First-principles data

## interstitial Ba in amorphous InGaZnO$_4$, electron chemical potential at midgap
PBEsol on r2SCAN geometries results
remark: not checked against measurements; a learned potential made the glass
lowest-energy charge state: 2 e

## extra lanthanum atom in organosilicate glass (SiCOH) with one methyl group per three Si, electron chemical potential at midgap
DD-PBE0 on r2SCAN geometries results
remark: not checked against measurements; the glass is a bond-switching model; a higher charge may be more stable
lowest-energy charge state: 1 e

## interstitial Ru atom in sp²-bonded a-BN, electron chemical potential at midgap
PBEsol on r2SCAN geometries results
remark: not checked against measurements; the glass is a bond-switching model; this method may prefer other sites
lowest-energy charge state: 0.00 e

## an extra K atom in organosilicate glass (SiCOH) with one methyl group to each Si, Fermi level at mid-gap
PBEsol on r2SCAN geometries results
remark: not checked against measurements; the glass is a bond-switching model
lowest-energy charge state: 1 e